Simulation summary

According to LDA, IrIn4 (space group No. 69) has a density of states within about 0.4 eV of the Fermi level of 0.578 states/eV per atom.
According to PBEsol, Sc2AsBi (space group No. 166) has a density of states within about 0.4 eV of the Fermi level of 0.316 states/eV per atom.
At the r²SCAN level, Sc4Ir2CoNi (space group No. 166) ((2,2) superlattice) shows a density of states within about 0.4 eV of the Fermi level of 0.485 states/eV per atom.
According to PBEsol, NbCo4Cu (space group No. 216) has a density of states within about 0.4 eV of the Fermi level of 1.256 states/eV per atom, a spin polarisation near the Fermi level of -45.90 % and a largest spin moment on one atom of 0.768 μB.